DFT results

| compound | symmetry | case | theory | remark | E_surf [J/m2] | measured |
|---|---|---|---|---|---|---|
| MnZnS2 | P3m1 | (11-20) surface, 3.8 Å film | SevenNet-l3i5 (machine-learned potential) | not the ground state | 0.30 | - |
| In2Al5(100) | C2/m | film thickness 13.4 Å | LDA | - | 0.94 | - |
| TaNbSe3(010) | P21/m | film thickness 3.4 Å | RPBE | doubtful: it includes the strain energy of another functional's geometry | 0.41 | - |
| L12 NaPb3(111) | - | film thickness 14.0 Å | revPBE+D3(BJ) | doubtful: it includes the strain energy of another functional's geometry | 0.70 | - |
| LaNbO4 | I41/a | (001) surface, 5.9 Å film | PBEsol | - | 0.75 | - |
| wurtzite aluminum phosphide(10-10) | - | film thickness 6.7 Å | PET-OMat-S (machine-learned potential) | - | 0.76 | - |
| GeSiO4 | I41md | (110) surface, 8.6 Å film | PBE | doubtful: it includes the strain energy of another functional's geometry | 0.86 | - |
| C49 TiSi2 | Cmcm | (100) surface, 5.3 Å film | r2SCAN | doubtful: it includes the strain energy of another functional's geometry | 2.23 | - |
| ordered TiSi0.5Sn0.5(100) | Pmn21 | film thickness 5.7 Å | PET-MAD-S 1.6 (machine-learned potential) | - | 1.59 | - |
| monoclinic silver carbonate(001) | - | film thickness 14.8 Å | LDA | doubtful: it includes the strain energy of another functional's geometry | 0.74 | - |
| Al | Fm-3m | (111) surface, 11.6 Å film | MS2 | - | 0.99 | Al (fcc, Fm-3m): mean surface energy 1.169 J/m² (polycrystal, ultrasonic measurement) |
| ordered Ga1.5Al0.5NP(010) | Cm | film thickness 8.8 Å | PET-MAD-S 1.6+D3(BJ) (machine-learned potential) | - | 1.08 | - |
| ZnSiPAs(11-20) | R3m | film thickness 3.9 Å | SevenNet-l3i5 (machine-learned potential) | - | 0.47 | - |
| niobium phosphide(11-20) | P-6m2 | film thickness 11.6 Å | PBE | - | 2.33 | - |
| FeCoNi(100) | I4mm | film thickness 6.1 Å | EAM (force field) | - | 2.02 | - |
| CaZrNP(11-20) | R3m | film thickness 7.1 Å | PET-OMat-S (machine-learned potential) | - | 0.87 | - |